Simulation summary

* Ti substituting for Si at the metastable form of the coincidence interface of C54 TiSi2(001) with N-terminated TiN(111), one antisite atom per 1.38 nm², matched at 7:19 surface cells, rotated by 4.2°, TiN strained by -3.1% and -3.6%, with a the shortest axis and c the longest: RPBE (remark: not checked against measurements; an idealized interface, with no sites tried inside the TiN; the clean interface may be only metastable) segregation energy at the most stable site, relative to a substitutional site in bulk TiSi2 (negative = favorable segregation) -3.29 eV